First-principles data

InNaS2 [P-3m1, #164]
functional: LDA
mean electron mass: 0.17 electron masses

TiCoPtGa [I-4m2], at 2 GPa
functional: GGA-PBEsol
calculated band gap: 0.00 eV

SnZnF6 [Fm-3m, #225]
functional: PBEsol+D3(BJ)-ATM
bulk modulus: 90 GPa

Al3AsSb2 [P3m1, #156]
functional: LDA
remark: doubtful: it includes the strain energy of another functional's geometry
energy of formation: -0.23 eV per atom

AlTi [Pnma, #62]
functional: PET-OMAD-S (machine-learned potential)
bulk modulus: 108 GPa
experiment: AlTi (γ, P4/mmm): bulk modulus = 110 GPa (298 K)

ZnMg2O3 [I4/mmm, #139], +2.4% uniaxial strain along [110]
functional: GW (G0W0@r²SCAN)
calculated band gap: 4.76 eV

SiSnO4 [Cmmm]
functional: PET-OMat-S (machine-learned potential)
mean lattice thermal conductivity at 300 K: 23.53 W/(m K)
mean lattice thermal conductivity at 300 K with a single isotope of each element: 24.36 W/(m K)

CuBr3 [R-3m, #166]
functional: HSE
remark: without LO-TO splitting
top optical phonon: 190 cm⁻¹